With r²SCAN-D4//ωB97X-D3(BJ), we obtain for the gas-phase ion-pair formation e⁻ + SiMe3(NC4H8) → SiMe2(NC4H8)⁺ + CH3⁻ + e⁻ (ligand: pyrrolidino) (remark: not checked against measurements) a thermochemical threshold energy at 0 K of 9.04 eV.

With r²SCAN-D4//ωB97X-D3(BJ), we obtain for the gas-phase reaction e + AsCl₂(NCO) → NCO⁺ + AsCl₂ + 2e (remark: not checked against measurements) a thermochemical threshold energy at 0 K of 14.87 eV.

With ωB97M-V//ωB97X-D3(BJ), we obtain for the process TaCl₃(NH₂)(g) + e⁻ → TaCl₂(NH₂)(g) + Cl⁺(g) + 2e⁻ (remark: not checked against measurements; a ground state's spin is unsure; spin-contaminated) a thermochemical threshold energy at 0 K of 17.39 eV.

Calculations on the gas-phase electron-impact dissociative ionization Al(AsH₃) + e⁻ → AsH₃⁺ + Al + 2e⁻ with ωB97M-V//ωB97X-D3(BJ) (remark: not checked against measurements) yield a thermochemical threshold energy at 0 K of 9.87 eV.

Calculations on dissociative electron attachment to gas-phase AlH(OSiH₃) producing AlH⁻ and SiH₃O with CCSD(T)//ωB97X-D3(BJ) (remark: not checked against measurements) yield a thermochemical threshold energy at 0 K of 4.14 eV.

Calculations on electron-impact cracking of AlCl₃(C₂H₄) gas to AlCl₃⁺ + C₂H₄ + 2e⁻ with ωB97M-V//ωB97X-D3(BJ) (remark: not checked against measurements) yield a thermochemical threshold energy at 0 K of 11.96 eV.

Calculations on the gas-phase ion-pair formation e⁻ + OsOCl → OsCl⁺ + O⁻ + e⁻ with B2GP-PLYP-D3(BJ)//ωB97X-D3(BJ) (remark: not checked against measurements) yield a thermochemical threshold energy at 0 K of 13.48 eV.

With CCSD(T)//ωB97X-D3(BJ), we obtain for the gas-phase dissociative ionization e⁻ + Te(OH)(OiPr) → Te(OH) + OiPr⁺ (rearranged) + 2 e⁻ (remark: not checked against measurements) a thermochemical threshold energy at 0 K of 8.22 eV.

Calculations on the gas-phase dissociative ionization e⁻ + SiH2(SH) → SiH2⁺ + SH + 2 e⁻ with CCSD(T)//ωB97X-D3(BJ) (remark: not checked against measurements) yield a thermochemical threshold energy at 0 K of 11.90 eV.

Calculations on the gas-phase ion-pair formation e⁻ + AlMe3(PH3) → AlMe2(PH3)⁺ + CH3⁻ + e⁻ with r²SCAN-D4//ωB97X-D3(BJ) (remark: not checked against measurements) yield a thermochemical threshold energy at 0 K of 8.71 eV.

Calculations on the gas-phase ion-pair formation e⁻ + SiH2(OEt)2 → SiH2(OEt)⁻ + OEt⁺ (rearranged) + e⁻ with ωB97M-V//ωB97X-D3(BJ) (remark: not checked against measurements) yield a thermochemical threshold energy at 0 K of 9.89 eV.

Calculations on the electron-attachment-induced fragmentation of vapor-phase WCl₄Br into WCl₄⁻ and neutral Br with r²SCAN-D4//ωB97X-D3(BJ) (remark: not checked against measurements) yield a thermochemical threshold energy at 0 K of 0.35 eV.

Calculations on the gas-phase ion-pair formation e⁻ + MoEtCl4 → MoEtCl3⁺ (rearranged) + Cl⁻ + e⁻ with r²SCAN-D4//ωB97X-D3(BJ) (remark: not checked against measurements) yield a thermochemical threshold energy at 0 K of 6.73 eV.

With r²SCAN-D4//ωB97X-D3(BJ), we obtain for the gas-phase dissociative ionization e⁻ + GeH3(tBu) → GeH2(tBu)⁺ + H + 2 e⁻ (remark: not checked against measurements) a thermochemical threshold energy at 0 K of 10.51 eV.

Calculations on the gas-phase ion-pair formation e⁻ + AlH(OMe)2 → Al(OMe)2⁺ + H⁻ + e⁻ with B2GP-PLYP-D3(BJ)//ωB97X-D3(BJ) (remark: not checked against measurements) yield a thermochemical threshold energy at 0 K of 9.83 eV.

Calculations on the gas-phase dissociative ionization e⁻ + CH3C≡CH → CH2C≡CH + H⁺ + 2 e⁻ (parent molecule: propyne) with r²SCAN-D4//ωB97X-D3(BJ) yield a thermochemical threshold energy at 0 K of 17.15 eV.